Simulation summary

| Compound | Symmetry | System | Method | Result |
|---|---|---|---|---|
| ZrW7 | P4/mmm, no. 123 | - | r²SCAN | electron–phonon coupling constant times mean square phonon energy in r2SCAN 93 meV²; logarithmic moment ω_log of the Eliashberg spectral function at the r2SCAN level 18.5 meV |
| Cs2GeSe3 | C2/m, no. 12 | - | HSE06 | calculated minimum vertical gap between the valence and conduction bands 2.79 eV |
| CaGd2Te4 | P2/m, no. 10 | - | HSE06 | Λ at κ_cum/κL = 0.5 (HSE06 phonon BTE, 300 K) 23.6 nm; HSE06-BTE ratio of four-phonon to total scattering for heat-conducting modes at T = 300 K 8.0 % |
| Sc2Si2O7 (scandium disilicate) | P2_1/c, no. 14 | (011) surface plane | r²SCAN | γ_surf 1.25 J/m2 |
| MoCu4Si3 | P4/mmm, no. 123 | - | r²SCAN | net magnetization 0.00 μ_B/atom |
| rock salt strontium oxide | Fm-3m, no. 225 | temperature: 600 | HSE06 | highest principal lattice thermal conductivity at 600 K from the Peierls–Boltzmann equation with the HSE06 hybrid functional 5.21 W m-1 K-1; direction-averaged LTC in the isotopically pure limit at 600 K (phonon BTE at the HSE06 level) 5.22 W m-1 K-1; HSE06-BTE ratio of four-phonon to total scattering for heat-conducting modes at T = 600 K 20.5 %; Λ at κ_cum/κL = 0.5 (HSE06 phonon BTE, 600 K) 27.2 nm; κ_lat (a axis, 600 K, HSE06 BTE) 5.21 W m-1 K-1; HSE06 phonon thermal conductivity in the b direction at 600 K from Boltzmann transport theory 5.21 W m-1 K-1 |
| Ni3RuSi2 | P2_1/m, no. 11 | spin-orbit: if heavy | r²SCAN | logarithmic moment ω_log of the Eliashberg spectral function at the r2SCAN level, after any spin-orbit correction 20.4 meV; product λ⟨ω²⟩ of EPC constant and mean square phonon frequency in r2SCAN, with any SOC correction 205 meV² |
| MnVS3 | P-1 | - | r²SCAN | formation energy -1.05 eV per atom |
| ZrIrGe | Pnma, no. 62 | - | r²SCAN | formation energy -0.97 eV per atom |
| ZrS3 (zirconium trisulfide) | P2_1/m, no. 11 | (001) surface plane | r2SCAN+D4 | γ_surf 0.13 J/m2 |
| TaV2C | Cmcm, no. 63 | - | r2SCAN with the coupling to phonons | Sommerfeld constant γ from r2SCAN 4.22 mJ/(mol K²) |
| SrGe4O9 | C2 | - | r²SCAN | bulk modulus K 128 GPa |